DFT results

compound	case	functional	remark	activation free energy at 25 °C (largest rise from the reactants or any earlier minimum) [kJ mol⁻¹]	common logarithm of the transition-state theory (TST) rate per bond per second in pure water at 25 °C
aqueous-phase hydrolysis of the In-P linkage by water in the In(OH)2(H2O)-PH2 cluster representing InP	no further explicit waters, etchant at 1 mol/L, hydrolysis	ωB97M-V/SMD//B3LYP-D4	this method missed its lab check; a lower path may exist; the metal has fewer neighbors than in many solids, so may react far more easily than its film; the metal may hold too few waters; ωB97M-V's barriers on metals are below measured ones	133.2	-10.5